Computed values

At the DFT (PBEsol) level, the (10-10) Nb2CN surface (R-3m, #166) (film 5.4 angstroms in thickness) shows a mean distance to the nearest neighbour of 2.018 Å, a distance between the film's outermost nuclei of 4.361 Å and a shortest distance between two atoms of 1.951 Å. According to rev-vdW-DF2, CdMnCl4 (C2/m) has a largest spin moment on one atom of 4.435 μB.